Calculated properties

Calculations on the point defect Lu_Ti in Cu3Au-type TiPt3 (1 of 8 replaced) with PBEsol yield a substitution energy of -0.97 eV.
With PBEsol, we obtain for the point defect Ti_Pd in TaPd2 [Immm] (1 of 18 replaced) a substitution energy of 1.04 eV.